First-principles data

| crystal | space group | functional | result |
|---|---|---|---|
| Rh2CdIn | Fm-3m, no. 225 | r²SCAN | bare intraband plasma frequency ħω_p 5.29 eV; lowest volume plasmon energy Ep 11.87 eV; plasmonic figure of merit −ε′/ε″ at 633 nm 0.18; total solar absorptance of an opaque surface 43 %; visible light transmission (VLT) through a 10 nm film 28 %; average interband ε₂ between 800 and 2500 nm 19 |
| Rb2NaZnF6 | Fm-3m, no. 225 | r²SCAN | imaginary part of the interband dielectric function at 0.5 eV 0.34; imaginary part of the interband dielectric function at 0.75 eV 0.18; imaginary part of the interband dielectric function at 1 eV 3.5; imaginary part of the interband dielectric function at 1.25 eV 1.5; imaginary part of the interband dielectric function at 1.5 eV 0.34; imaginary part of the interband dielectric function at 2 eV 0.01 |
| SrLaAgS3 | Pnma | r²SCAN | electric field gradient (EFG) Vzz at silver nuclei 2.96 ×10²¹ V/m²; EFG asymmetry parameter η at the Ag site 0.26; electric field gradient (EFG) Vzz at strontium nuclei -2.01 ×10²¹ V/m²; EFG asymmetry parameter η at the Sr site 0.87; magnitude of the Sr quadrupole coupling constant 14.8 MHz; highest Sr NQR frequency 2.31 MHz |
| SrScPt2 | P4/mmm, no. 123 | r²SCAN | cell volume per atom 20.9 Å³/atom |
| Sr2NbN3 | C2/c | r2SCAN shifted to the HSE06 gap | principal refractive index at 589 nm (axis close to the bc-plane normal) 2.54; index of refraction along b at a wavelength of 589 nm 2.59; n(589 nm) at 4° from c 2.86 |
| SrMgIr2Si | P4/nmm, no. 129 | r²SCAN | modulus of rigidity 62.0 GPa; Young's modulus E 159 GPa; transverse contraction ratio 0.28; ρ 9.27 g/cm^3; B 120 GPa; universal anisotropy index A^U 0.14 |
| RbCaH3 | Pm-3m | HSE06 | calculated smallest direct gap 4.46 eV; calculated SOC-corrected band gap 4.45 eV |
| La4CoPd3 | Pmm2, no. 25 | r²SCAN | elastic constant C44 28.2 GPa; elastic constant C55 15.9 GPa; elastic constant C66 24.0 GPa |